Computed values

RhCl(CO)2 adsorbed on Al/Rh-terminated RhAl(110) precovered with 3.0 CH3CH(CH2)CH3 per nm², 1.01 nm² cell by rev-vdW-DF2 → carbon–oxygen bond length in the adsorbate 1.19 Å, rhodium–chlorine bond length in the adsorbate 2.58 Å
Ir(Me-amd)(CO)2 adsorbed on Ir(111) precovered with 5.0 C2H5 per nm², 1.61 nm² cell, Me-amd: N,N'-dimethylacetamidinate by rev-vdW-DF2 → carbon–oxygen bond length in the adsorbate 1.19 Å